DFT results

Task: estimate the HSE06 on r²SCAN+rVV10 geometries result for a bilayer of SnSSe (S-Sn-Se from the bottom) on PtSe2 in AbC BaC stacking (sites lettered from the bottom, anions in capitals, strained to a common lattice) (remark: not checked against measurements).
Answer: calculated bandgap 1.04 eV

Task: estimate the HSE06 on r²SCAN+rVV10 geometries result for a 4-layer GaSe stack with AbbA BaaB AbbA BaaB stacking (stacking sequence read from the bottom up, capital letters denote anions) (remark: not checked against measurements).
Answer: calculated bandgap 2.14 eV

Q: What does HSE06 on r²SCAN+rVV10 geometries give for Pca2₁ Hf$_{0.5}$Zr$_{0.5}$O$_2$ with 3.12% Sr on cation sites, compensated by vacancies on 1.56% of O sites (ε = +1% (biaxial), (001) film, Zr$_{16}$Hf$_{15}$SrO$_{63}$ SQS supercell, uniform P reversal, oxygen moving across the cation planes via a Pbcm structure)?
A: The calculated bandgap (at the transition state) is 4.80 eV.

Q: What does LDA give for a parallel bilayer of MgBr2 on HfSe2 in AbC BcA stacking (sites lettered from the bottom, anions in capitals, strained to a common lattice) (remark: not checked against measurements)?
A: The calculated bandgap is 0.39 eV.

Task: estimate the HSE06 on r²SCAN+rVV10 geometries result for 6-layer WSe$_2$ in AbA BcB AbA CaC AbA BcB stacking (stacking sequence read from the bottom up, capital letters denote anions) (remark: not checked against measurements).
Answer: calculated bandgap 1.61 eV

Task: estimate the HSE06 on r²SCAN+rVV10 geometries result for polar orthorhombic (Pca21) Hf0.75Zr0.25O2 with Ca on 6.25% of the cation sites and compensating vacancies on 3.12% of the O sites (stress-free, one quasi-random Hf23Zr7Ca2O62 cell, lowest unconstrained path found for polarization reversal in 32 formula units).
Answer: calculated bandgap (at the transition state) 5.26 eV

Q: What does LDA give for Pb-doped anatase TiO$_2$ with 1 Pb on the Ti sublattice and 2 H at interstitial sites per 16 f.u. (most favorable arrangement found, C2 symmetry, no external stress) (remark: not checked against measurements)?
A: The calculated bandgap is 1.41 eV.

Q: What does HSE06 on r²SCAN+rVV10 geometries give for non-polar orthorhombic (Pbcn) Hf0.75Zr0.25O2 with Ge on 6.25% of the cation sites (stress-free, one quasi-random Hf23Zr7Ge2O64 cell) (remark: not checked against measurements)?
A: The calculated bandgap (counting any defect levels) is 5.88 eV.

Q: What does DD-PBE0 on r²SCAN+rVV10 geometries give for rutile-type TiO$_2$ with 1 substitutional Ga on the Ti sublattice and 1 interstitial Li per 16-formula-unit cell (most stable of the configurations tested, unstressed, monoclinic Cm) (remark: not checked against measurements; the rutile cell can't hold a distortion that may lower it)?
A: The calculated bandgap is 3.24 eV.

Task: estimate the LDA result for the AbC BcA stacking configuration of parallel bilayer MgI$_2$ (stacking sequence read from the bottom up, capital letters denote anions) (remark: not checked against measurements).
Answer: calculated bandgap 3.27 eV

Task: estimate the PBEsol result for perovskite CaTiO3 with 1 Mg for Ti and 2 Nb for Ti in 8 formula units (lowest arrangement found, stress-free, space group P1) (remark: not checked against measurements).
Answer: calculated bandgap 2.37 eV

Task: estimate the HSE06 on r²SCAN+rVV10 geometries result for Gd-doped antipolar orthorhombic Pbca HfO$_2$ with 6.25% Gd on the cation sites and 1.56% charge-compensating O vacancies on the O sites (Hf$_{30}$Gd$_2$O$_{63}$ SQS supercell, one configuration, matched to the polar phase's (111) plane at 0% biaxial strain, own lowest-energy orientation) (remark: not checked against measurements; 4f levels left out).
Answer: calculated bandgap (counting any defect levels) 5.58 eV

Task: estimate the HSE06 on r²SCAN+rVV10 geometries result for monoclinic HfO$_2$, space group P21/c, doped with potassium (6.25% of cation sites) and containing 4.69% compensating oxygen vacancies (relaxed lattice parameters and positions (zero stress), one Hf$_{30}$K$_2$O$_{61}$ SQS, no configurational averaging) (remark: not checked against measurements).
Answer: calculated bandgap (counting any defect levels) 5.27 eV

Q: What does HSE06 on r²SCAN+rVV10 geometries give for Hf$_{0.5}$Zr$_{0.5}$O$_2$:(Ba,Ta) in the polar Pca2₁ phase, on 3.12% and 6.25% of cation sites respectively (zero stress, single Zr$_{15}$Hf$_{14}$Ta$_2$BaO$_{64}$ SQS, homogeneous polarization switching via the tetragonal phase)?
A: The calculated bandgap (at the transition state) is 5.42 eV.

Q: What does HSE06 on r²SCAN+rVV10 geometries give for wurtzite Al0.75Sc0.25N with As on 4.17% of the anion sites (stress-free, one quasi-random Al36Sc12N46As2 cell, lowest unconstrained path found for polarization reversal in 48 formula units)?
A: The calculated bandgap (at the transition state) is 3.51 eV.

Task: estimate the HSE06 on r²SCAN+rVV10 geometries result for (Zn, Si) co-doped layered hexagonal AlN with 16.7% Zn and 16.7% Si on the cation sites, layers held flat (in-plane cell vectors of the wurtzite phase's (0001) plane scaled by -3% biaxial strain, one special quasi-random Al$_{32}$Zn$_8$Si$_8$N$_{48}$ cell) (remark: this method missed its lab check).
Answer: calculated bandgap (counting any defect levels) 3.40 eV

Q: What does HSE06 on r²SCAN+rVV10 geometries give for Zn/Zr co-substituted wurtzite AlN with cation-site fractions of 8.33% Zn and 8.33% Zr ((0001)-oriented film at -1% biaxial strain, single Al$_{40}$Zn$_4$Zr$_4$N$_{48}$ special quasirandom structure, lowest unconstrained polarization-switching path found for 48 formula units)?
A: The calculated bandgap (at the transition state) is 3.51 eV.

Q: What does LDA give for (Mg, Si) co-doped layered hexagonal AlN with 16.7% Mg and 16.7% Si on the cation sites, layers held flat (in-plane cell vectors of the wurtzite phase's (0001) plane scaled by +2% biaxial strain, one special quasi-random Al$_{32}$Mg$_8$Si$_8$N$_{48}$ cell) (remark: the same calculation in HSE06 missed its lab check)?
A: The calculated bandgap (counting any defect levels) is 2.94 eV.

Task: estimate the PBEsol result for ZrO$_2$ with the monoclinic P21/c structure and dual cation substitution by Al (3.12%) and V (3.12%) (relaxed lattice parameters and positions (zero stress), one Zr$_{30}$AlVO$_{64}$ SQS, no configurational averaging) (remark: not checked against measurements).
Answer: calculated bandgap (counting any defect levels) 1.81 eV

Task: estimate the HSE06 on r²SCAN+rVV10 geometries result for polar orthorhombic (Pca21) Hf0.5Zr0.5O2 with Sr on 6.25% of the cation sites and W on 6.25% of the cation sites (stress-free, one quasi-random Hf14Zr14Sr2W2O64 cell, uniform polarization reversal through the tetragonal structure).
Answer: calculated bandgap (at the transition state) 4.19 eV

Q: What does LDA give for planar-constrained hexagonal h-AlN with 4.17% of the cations replaced by Sb (relaxed lattice parameters and positions (zero stress), one Al$_{46}$Sb$_2$N$_{48}$ SQS, no configurational averaging) (remark: the same calculation in HSE06 missed its lab check)?
A: The calculated bandgap (counting any defect levels) is 1.68 eV.

Q: What does HSE06 on r²SCAN+rVV10 geometries give for a rutile (101) TiO$_2$/SiO$_2$ SL (alternating 3 and 1 cation layers, stress-free, space group P21/c) (remark: not checked against measurements)?
A: The calculated bandgap is 3.48 eV.

Q: What does HSE06 on r²SCAN+rVV10 geometries give for wurtzite AlN with Mg on 8.33% of the cation sites and Hf on 8.33% of the cation sites ((0001) film at -2% biaxial strain, one quasi-random Al40Mg4Hf4N48 cell, uniform polarization reversal through the layered hexagonal structure)?
A: The calculated bandgap (at the transition state) is 3.12 eV.

Task: estimate the HSE06 on r²SCAN+rVV10 geometries result for Pca2₁ Hf$_{0.5}$Zr$_{0.5}$O$_2$ with 3.12% Ba on cation sites, compensated by vacancies on 1.56% of O sites (biaxially strained (0%) (111) film, single Zr$_{16}$Hf$_{15}$BaO$_{63}$ SQS, coherent polarization reversal by exchange of the polar and nonpolar spacer layers).
Answer: calculated bandgap (at the transition state) 5.46 eV

Q: What does HSE06 on r²SCAN+rVV10 geometries give for a rutile (101) TiO$_2$/ZrO$_2$ SL (alternating 2 and 2 cation layers, stress-free, space group P21/c) (remark: not checked against measurements)?
A: The calculated bandgap is 3.89 eV.

Task: estimate the HSE06 on r²SCAN+rVV10 geometries result for wurtzite ZnO alloyed with Be at 25% of the cation sites ((0001)-oriented film at +1% biaxial strain, single Zn$_{36}$Be$_{12}$O$_{48}$ special quasirandom structure, lowest unconstrained polarization-switching path found for 48 formula units).
Answer: calculated bandgap (at the transition state) 3.39 eV

Q: What does DD-PBE0 on r²SCAN+rVV10 geometries give for SrTiO$_3$ (perovskite, 8 f.u. cell, 4 Ba in place of Sr, 4 Zr in place of Ti) (SG P1, 1 SQS cell, unstressed) (remark: not checked against measurements)?
A: The calculated bandgap is 4.38 eV.

Task: estimate the rev-vdW-DF2 result for bilayer GaSe-type In$_2$SSe, AbbA BaaB stacking, top layer flipped relative to the bottom one so that S faces S, top layer S-In-In-Se from the bottom (stacking sequence read from the bottom up, capital letters denote anions) (remark: not checked against measurements).
Answer: calculated bandgap 1.16 eV

Q: What does LDA give for HfO$_2$, polar orthorhombic phase (Pca21) (+3% biaxial strain in the (101) plane of the film) (remark: not checked against measurements)?
A: The calculated bandgap is 4.22 eV.

Task: estimate the HSE06 on r²SCAN+rVV10 geometries result for Li/V co-substituted wurtzite AlN with cation-site fractions of 8.33% Li and 8.33% V (0 GPa, one Al$_{40}$Li$_4$V$_4$N$_{48}$ quasirandom supercell, spatially uniform +P to −P switching through P6_3/mmc) (remark: a structure wasn't relaxed in its final electronic state; a structure has almost no gap, so the k-mesh may be too coarse).
Answer: calculated bandgap (at the transition state) 0.63 eV

Q: What does LDA give for Al-doped layered hexagonal Zn$_{0.67}$Mg$_{0.33}$O with charge-compensating cation vacancies (Al on 4.17%, vacancies on 2.08% of cation sites), layers held flat (relaxed lattice parameters and positions (zero stress), one Zn$_{29}$Mg$_{16}$Al$_2$O$_{48}$ SQS, no configurational averaging) (remark: the same calculation in HSE06 missed its lab check)?
A: The calculated bandgap (counting any defect levels) is 1.47 eV.

Task: estimate the HSE06 on r²SCAN+rVV10 geometries result for rock salt ZnO with Hf on 4.17% of the cation sites and compensating vacancies on 4.17% of the cation sites (stress-free, one quasi-random Zn44Hf2O48 cell) (remark: this method missed its lab check).
Answer: calculated bandgap (counting any defect levels) 2.80 eV